DFT results

CrCu4Sn (F-43m) by r2SCAN meta-GGA -> electron occupation of the 5p subshell per tin atom 3.4, DOS-weighted average of E − EF over occupied Sn 5p states -3.79 eV
La2Ge2Si (C2/m) by r2SCAN meta-GGA -> electron occupation of the 5d subshell per lanthanum atom 2.2, DOS-weighted average of E − EF over occupied La 5d states -2.29 eV, electron occupation of the 4f subshell per lanthanum atom 0.2, DOS-weighted average of E − EF over occupied La 4f states -1.52 eV, electron occupation of the 4s subshell per germanium atom 1.3, DOS-weighted average of E − EF over occupied Ge 4s states -8.71 eV
Ni2Cu3Zn3 (P-62m) by r2SCAN meta-GGA -> electron occupation of the 3d subshell per nickel atom 9.1, DOS-weighted average of E − EF over occupied Ni 3d states -1.68 eV, electron occupation of the 3d subshell per copper atom 9.8, DOS-weighted average of E − EF over occupied Cu 3d states -2.97 eV, electron occupation of the 3d subshell per zinc atom 10, DOS-weighted average of E − EF over occupied Zn 3d states -7.44 eV
ordered Hf0.5Zr1.5SnC (P3m1) by r2SCAN meta-GGA -> electron occupation of the 5d subshell per hafnium atom 3.0, electron occupation of the 4d subshell per zirconium atom 3.0, DOS-weighted average of E − EF over occupied Zr 4d states -2.84 eV, electron occupation of the 5s subshell per tin atom 1.4, DOS-weighted average of E − EF over occupied Sn 5s states -7.71 eV, electron occupation of the 5p subshell per tin atom 2.8